First-principles data

- stannite copper cadmium tin selenide, cobalt replacing copper, 1 in 8: MACE-MPA-0+D3(BJ) (machine-learned potential) substitution energy 0.68 eV
- La3Ta2N6(101) surface (space group I4/mmm, tetragonal), 11.9 Å film: r²SCAN+SOC (remark: doubtful: it includes the strain energy of another functional's geometry) surface energy 1.33 J/m²
- Au4GaSnSb2 (space group I4/mmm, tetragonal): GGA-PBEsol density of states within about 0.4 eV of the Fermi level 0.451 states/eV per atom
- AuSb(110) surface (space group Fm-3m, cubic), 6.0 Å film: GGA-PBEsol density of states within about 0.2 eV of the Fermi level 0.550 states/eV per atom
- Zr6N5O (space group C2/m): MACE-MPA-0 (machine-learned potential) (remark: without LO-TO splitting) highest zone-center phonon frequency 523 cm⁻¹
- Zr4SnSe10, sheet: HSE calculated widest gap near the Fermi level 1.041 eV, calculated gap between filled and empty levels 1.041 eV
- orthorhombic zinc silicon nitride (space group Pna21, orthorhombic): HSE calculated widest gap near the Fermi level 4.893 eV, calculated gap between filled and empty levels 4.893 eV
- CaPtAl, (10-10)-oriented film, about 12 Å thick (on the ordered crystal's own axes), with Zr for the outermost Ca: r²SCAN work function 3.56 eV
- Y3Zn2Ga4 (space group C2/m, monoclinic), zirconium replacing yttrium (site 2 of 2), 1 in 9: r²SCAN+SOC substitution energy 0.52 eV
- Fe2Co2PtNi (space group P3m1): GGA-PBEsol density of states within about 0.4 eV of the Fermi level 0.810 states/eV per atom, spin polarisation near the Fermi level -23.39 %, largest spin moment on one atom 2.766 μB
- Hf2PSe2 (space group R-3m), Mo substituting for Hf, 1 in 14: HSE06+D3(BJ) (remark: doubtful) substitution energy 2.81 eV
- K2LaRuO6 (space group Fm-3m), Ba substituting for K, 1 in 6: SG4 density of states within about 0.4 eV of the Fermi level 0.528 states/eV per atom
- CaMg2Ir (space group Cmcm), (110) surface, 11.7 Å film: HSE calculated band gap 0.00 eV
- FeSi-type PtAl, copper replacing aluminum, 1 in 16: HSE substitution energy 2.32 eV
- Zr3S(010) surface (space group Cmcm, orthorhombic), 15.0 Å film: r²SCAN work function 3.81 eV
- Cd2OS (space group Cm, monoclinic): HSE volume 20.3 Å³ per atom